| formula | symmetry | case | functional | result |
|---|---|---|---|---|
| monoclinic InScO3 | P2/m, no. 10 | using the GaInO3 cell parameters | DD-RSH-CAM | theoretical Eg 4.6 eV |
| InI3 | - | two-dimensional (2D) nanosheet | HSE06 | theoretical minimum vertical band gap 2.975 eV; hole conductivity effective mass (directional harmonic mean) 0.617 m_e |
| tetragonal SnInNi | P4mm, no. 99 | external pressure of 4 GPa | r2SCAN | volume per atom 18 Å3/atom |
| orthorhombic RuNb11 | Immm, no. 71 | - | SOGGA | volume per atom 17 Å3/atom |
| cubic K3SbBr6 | Fm-3m, no. 225 | - | r2SCAN | E_f -1.5 eV atom⁻¹ |
| rhombohedral FePdO2 | R-3m, no. 166 | using the PdCoO2 cell parameters | PBEsol | magnetic moment per atom 0.3 μB per atom |
| scheelite-type VLuO4 | I41/a, no. 88 | +2.25% shear deformation between [001] and [100] | r2SCAN | electron effective mass 2.26 m_e |
| PtAg6 | R-3m | at 10 GPa | MS2 | average DOS within approximately ±0.2 eV of the Fermi level 0.268 states/eV per atom |